Task: estimate the r2SCAN result for the (Hᵢ–C_O) defect complex in monoclinic hafnia [P2₁/c, monoclinic] (O site with 3 Hf ligands, mean bond length 2.08 Å, net spin moment 0 μB when the charge is +3 and 1 μB when it is +2, metastable geometry at charge +2) (remark: it has rearranged away from the named sites; one charge is never the lowest (negative U); from an extrapolated curve; such values missed their lab check).
Answer: ΔE_rel at q = +2, initial geometry q = +3 0.86 eV and Huang–Rhys S of the final charge state +2 after a vertical transition at the geometry of charge state +3 26